## monoclinic Y$_3$Sc$_2$Al$_2$N$_7$ in C2/m, O at the N position (ON) (next to 3 Al and 3 Y), 1 out of 21
PBEsol results
remark: doubtful
net spin moment of the cell: 0.317 μB
largest spin moment on one atom: 0.013 μB